According to DFT-r2SCAN, Ir2Ga (P2/m) has a B0 of 281 GPa.
According to DFT-r2SCAN, ordered W0.75Mo0.25C (Fmm2) has an atomic volume of 10.4 Å³ per atom.
According to DFT-r2SCAN, Ba6CaI2F12 (P-6) has a formation energy of -3.86 eV per atom.
According to DFT-r2SCAN, neutral V_N in Li17Zr9N17 (P3m1) (N-rich) has a formation energy E_f of 4.26 eV.
At the HSEsol level, RbAs3O6 (P-1) shows a theoretical direct band gap of 5.07 eV, a theoretical band-gap energy (incl. SOC) of 5.03 eV, a D_calc of 3.87 g cm⁻³ and a decomposition energy (negative if stable) of 25 meV atom⁻¹.
At the DFT-r2SCAN level, GeWO4 (P213) shows a shear modulus of 14 GPa and a Young's modulus E of 31 GPa.
According to DFT-r2SCAN, MgCoAlO4 (P4_122) has a D_calc of 4.39 g cm⁻³, a decomposition energy (negative if stable) of -2 meV atom⁻¹ and an atomisation energy per atom of 5.60 eV per atom.
At the DFT-r2SCAN level, Nb6AuBi (Cmcm) shows a formation energy of -0.02 eV per atom.